Computed values

[HSE06 ΔSCF on r2SCAN+rVV10 geometries] amorphous Al2O3 with a surface OH density of 7.2 nm⁻², C atom (in C16H41HfN4; bonded to 2 H, N and C; C-N 1.46 Å, C-C 1.53 Å; one of 7 alike) of reacted Hf(NEt2)4 (turned into C16H41HfN4 (with H from the slab, on O)), adsorbed at an areal density of 0.45/nm² (remark: its lab check passed, but had no case like this; one small patch, and a learned potential made the glass; the surface is metastable, as it has a lower form; other products may be lower): BE(C 1s) relative to E_vac of the surface prior to adsorption (single-line experimental calibration) = 290.40 eV
[r2SCAN+rVV10] amorphous HfO2 with a surface OH density of 6.7 nm⁻², surface Hf atom (bonded to 6 O, and to F of the adsorbate; 3.3 Å below the adsorbate-free surface's top heavy atom) beside intact adsorbed SF4, adsorbed at an areal density of 0.84/nm² (remark: one small patch, and a learned potential made the glass): shortest Hf–O bond length = 2.00 angstrom, maximum bond distance r_max(Hf–O) = 2.28 angstrom, surface–adsorbate Hf–F bond length = 2.34 angstrom
[DD-r2SCAN] 4H-SiC [P63mc], Si on C's site next to interstitial F, on the quasi-cubic site of C, net spin 0 μB at charge +3 and 1 μB at charge +2 (remark: one charge is never the lowest (negative U)): offset ΔQ of the potential energy curve minima for charge states +3 and +2 = 3.41 amu^½ Å, ΔR_max between charge states +3 and +2 = 0.39 angstrom
[HSE06 ΔSCF on r2SCAN geometries] amorphous phase of In-Ga-Zn-O with 1:3:6 cation stoichiometry, O atom (neighbours Ga at 1.83 Å (which has 4 O), Zn at 1.98 Å (4 O), Zn at 2.02 Å (4 O), Zn at 2.27 Å (4 O); 2.4 Å from the defect) at interstitial H (charge -1; as H on metal; nearest metals Zn at 1.7 Å, Zn at 1.8 Å, Zn at 1.9 Å, Zn at 2.4 Å and Ga at 3.1 Å) (remark: not checked against measurements; a learned potential made the glass; usually not the lowest form at this charge; includes a lasting rearrangement of the glass; without the cell's charged background, about 0.2 eV higher per unit of positive charge): O 1s chemical shift in binding energy, referenced to the average of all O sites in the defect-free film = -0.15 eV
[r2SCAN meta-GGA] α-Ga2O3 [R-3c, rhombohedral], Au interstitial: shortest Au–O separation, defect charge +1 = 2.12 angstrom, shortest Au–Ga separation, defect charge -1 = 2.31 angstrom
[HSE06 hybrid DFT] monoclinic ZrO2 [P21/c], Nb on Zr's site next to Sc on Zr's site, in its lowest form at each charge (remark: the pair may not be bound; not checked against measurements): relaxation volume (charge state -2, electron reservoir at the VBM) = 1.0 Å^3, defect relaxation volume in charge state -2 at EF = E_CBM = 2.2 Å^3
[transition-state theory on r2SCAN+rVV10 with PBEsol's prefactor] single silver adatom at an A-type step, with its square microfacet, on Zr(0001) (remark: this method missed its lab check on barriers; the slab's magnetism may be an artefact): rate constant k(25 °C) per path for terrace hops = 5.6e+10 s⁻¹
[PBE0-D3(BJ)/SMD//B3LYP-D4] the aqueous cleavage of the Si-N bond of Si(NH2)2(OH)-NHSiH3 (a cluster model of silicon nitride) by HF2⁻, 2 further explicit waters, etchant at 1 mol/L, associative path (remark: this method missed its lab check): Gibbs free energy of the third intermediate (adduct) relative to the separated reactants at 25 °C = 36.6 kJ/mol, relative Gibbs free energy of transition state 4 at 25 °C (Si–N bond cleavage and H transfer, separated reactants = 0) = 48.3 kJ/mol, Gibbs free energy of the product complex relative to the separated reactants at 25 °C = -38.2 kJ/mol
[ωB97X-D3(BJ)] gaseous CrO2(NMe2)2⁻, doublet, anion of: bis(dimethylamido)dioxochromium: distance from central Cr to ligand O = 1.595 angstrom, distance from central Cr to ligand N = 1.892 angstrom, ∠N–Cr–N = 99 deg, smallest nitrogen–chromium–oxygen angle = 109 deg, θ_max(N–Cr–O) = 110 deg, ∠O–Cr–O = 119 deg
[r2SCAN+rVV10] monoclinic Hf0.5Zr0.5O2:Se (P21/c, Se on 6.25% of anion sites), fully relaxed, single Hf16Zr16O60Se4 SQS (remark: not checked against measurements): BH = 181 GPa, Hill shear modulus, GH = 83 GPa
[rev-vdW-DF2] bare Al(111), band of the antisymmetric C-H stretch of CH3 bonded to N (mixed with the symmetric C-H stretch of CH3 bonded to N; the lower in wavenumber of 2 such; 6 modes per cell) at the reacting site after the step Hf(NMe2)4 → Hf(NMe2)3* + NMe2*, 1.1 nm² cell (remark: the product may have lower forms): average length of the bonds undergoing the stretching vibration = 1.112 angstrom
[rev-vdW-DF2] (0001) face of bare ruthenium, ordered monolayer of the phosphonic acid C18H39O3P (R-PO(OH)2 → RPO3* + H2, R = octadecyl), surface density 3.97 molecules per nm², 1 in each cell (remark: not checked against measurements): reaction energy per molecule relative to the uncoated surface and gas-phase molecules (negative = favorable) = -3.39 eV, area-normalised energy of reaction between the uncoated substrate and the vapour (negative when exothermic) = -13.5 eV/nm², bare-substrate work function = 5.37 eV
[r2SCAN+rVV10] clean Si(001)-(2×1) under +1.5% biaxial strain, neutral N atom on Si's site, slab model with a 2.44 nm² lateral cell (remark: this method missed its lab check; includes a rearrangement of the surface; the dopant has lost some of that site's bonds): E(layer 2) − E(layer 9) = -1.00 eV
[DFT (PBEsol)] amorphous SiO2 surface with 4.1 OH groups per nm², band of the O-H stretch of OH bonded to Si (2 modes per cell) at the reacting site after the step O-H* + O-HfBr3* → (O)2HfBr2* + HBr (earlier: HfBr4 binds at O-H and loses Br as HBr), computational cell 1.5 nm² in area (remark: not checked against measurements; one small patch, and a learned potential made the glass; the product may have lower forms): integrated IR absorption intensity per cell, polarised along the surface normal = 38 km/mol
[r2SCAN+rVV10//rev-vdW-DF2] acetylacetonate release Ir(C2H4)2(acac)* → Ir(C2H4)2* + acac* on iridium (100), acac: acetylacetonate (remark: this method puts whole depositions too far uphill; a bond is so stretched that an adsorbate may be little more than its pieces): reaction energy for separately adsorbed reactants and products = -1.24 eV
[HSE06 hybrid DFT] cubic In2O3, Mg on the In site, In site surrounded by 6 O atoms averaging 2.19 Å away, m_tot(q = +1) = 2 μB, m_tot(q = 0) = 1 μB (remark: the same atoms are lower as another defect; from an extrapolated curve; such values missed their lab check): E_rel (q = +1, from the q = 0 geometry) = 0.70 eV, Huang–Rhys factor for lattice relaxation after the charge-state change 0 → +1, evaluated in charge state +1 = 25